| formula | space group | method | result |
|---|---|---|---|
| Sc5Pd4Al | P4/mmm | r2SCAN | average partial charge on scandium by Bader partitioning 1.55 e; average partial charge on palladium by Bader partitioning -1.63 e; average partial charge on aluminum by Bader partitioning -1.21 e |
| La2Bi4O9 | P-3c1 | r2SCAN | average partial charge on lanthanum by Bader partitioning 2.13 e; average partial charge on bismuth by Bader partitioning 1.88 e; average partial charge on oxygen by Bader partitioning -1.31 e |
| Mn3B7O13Cl | F-43c | r²SCAN+U | average partial charge on manganese by Bader partitioning 1.57 e; average partial charge on boron by Bader partitioning 2.43 e; average partial charge on oxygen by Bader partitioning -1.61 e; average partial charge on chlorine by Bader partitioning -0.81 e |
| Ta3Mo | P21/m | r2SCAN | average partial charge on tantalum by Bader partitioning 0.22 e; average partial charge on molybdenum by Bader partitioning -0.66 e |
| Sr3CaF8 | I4/mmm | r2SCAN | average partial charge on strontium by Bader partitioning 1.72 e; average partial charge on calcium by Bader partitioning 1.71 e; average partial charge on fluorine by Bader partitioning -0.86 e |
| Ba3Ti2S7 | I4/mmm | r2SCAN | average partial charge on barium by Bader partitioning 1.52 e; average partial charge on titanium by Bader partitioning 1.88 e; average partial charge on sulfur by Bader partitioning -1.19 e |
| TlEu(CO3)2 | C2/c | r2SCAN | average partial charge on thallium by Bader partitioning 0.85 e; average partial charge on europium by Bader partitioning 2.20 e; average partial charge on carbon by Bader partitioning 2.36 e; average partial charge on oxygen by Bader partitioning -1.30 e |
| NiPdAlF6 | C2/c | r²SCAN+U | average partial charge on nickel by Bader partitioning 1.49 e; average partial charge on palladium by Bader partitioning 0.81 e; average partial charge on aluminum by Bader partitioning 2.63 e; average partial charge on fluorine by Bader partitioning -0.82 e |
| La2HfZrPt2 | Ibam | r2SCAN | average partial charge on lanthanum by Bader partitioning 1.20 e; average partial charge on hafnium by Bader partitioning 1.53 e; average partial charge on zirconium by Bader partitioning 1.50 e; average partial charge on platinum by Bader partitioning -2.72 e |
| MoMn3Ga2C2 | P3m1 | r2SCAN | average partial charge on molybdenum by Bader partitioning 0.80 e; average partial charge on manganese by Bader partitioning 0.84 e; average partial charge on gallium by Bader partitioning -0.26 e; average partial charge on carbon by Bader partitioning -1.39 e |
| C5H5Br5 | P21/c | r²SCAN+rVV10 | average partial charge on carbon by Bader partitioning 0.00 e; average partial charge on hydrogen by Bader partitioning 0.12 e; average partial charge on bromine by Bader partitioning -0.12 e |
| Zr2Ag4Zn3 | Fmmm | r2SCAN | average partial charge on zirconium by Bader partitioning 1.52 e; average partial charge on silver by Bader partitioning -0.56 e; average partial charge on zinc by Bader partitioning -0.27 e |